DFT results

| formula | method | remark | calculated Tauc gap [eV] | refractive index at 633 nm |
|---|---|---|---|---|
| glassy Al<sub>0.51</sub>Si<sub>0.29</sub>B<sub>0.2</sub>O<sub>1.388</sub>N<sub>0.172</sub> | r2SCAN with HSE06's shift | a learned potential made the glass | 5.961 | 1.621 |
| glassy (HfO<sub>2</sub>)<sub>0.667</sub>(Ta<sub>2</sub>O<sub>5</sub>)<sub>0.333</sub> | r2SCAN with HSE06's shift | a learned potential made the glass | 4.682 | 2.146 |